- amorphous Si73Al17Ge10 oxide: r2SCAN+rVV10 (remark: a learned potential made the glass; the cells have voids) electronic dielectric constant 2.26, static dielectric constant 4.36
- Si0.78P0.12La0.1O2.01 glass: r2SCAN+rVV10 (remark: a learned potential made the glass) electronic dielectric constant 2.32, static dielectric constant 5.13
- Ta0.78Ti0.17Si0.05O2.39 glass: r2SCAN+rVV10 (remark: a learned potential made the glass) electronic dielectric constant 4.27, static dielectric constant 19.5
- Ta0.6Hf0.4O2.3 glass: r2SCAN+rVV10 (remark: a learned potential made the glass) electronic dielectric constant 4.36, static dielectric constant 21.2